| crystal | system | theory | remark | quadrupole coupling C_Q of ⁶⁷Zn [MHz] |
|---|---|---|---|---|
| amorphous In-Zn oxide (In:Zn = 1:2) | Zn atom (bonded to 4 O; 3.80 Å from the defect) (the lower in coupling of 2 such) at an O vacancy holding one H (charge +1; as H on metal; the missing O was bonded to 2 In and 2 Zn; nearest metals Zn at 1.9 Å, In at 2.0 Å, Zn at 2.3 Å, In at 2.4 Å and Zn at 3.3 Å) | LAK on r²SCAN geometries | such values missed their lab check; a learned potential made the glass | 25.6 |